Crystal	Symmetry	System	Method	Remark	Equilibrium activation energy for diffusion by the Nb vacancy mechanism, relative to its most stable site (Nb-rich limit) [eV]	N-rich equilibrium activation enthalpy of diffusion via V_Nb, with its most stable site as the zero of energy [eV]
Nb2N	P-31m	dissolved Mo, rich limits set by the pure elements or spontaneous vacancies, ignoring other compounds	PBEsol on r2SCAN geometries	the same calculation in r2SCAN missed its lab check; this route is in doubt	6.37	4.76
NbN	P-6m2, hexagonal	Ru impurity, chemical-potential range limited by precipitation of the pure elements or by vacancies forming spontaneously, without other compounds as competing phases	r²SCAN	this method missed its lab check	5.72	3.06